[GGA-PBEsol] FrRbAg2Te2 (P-3m1): cell volume per atom = 35.2 A^3/atom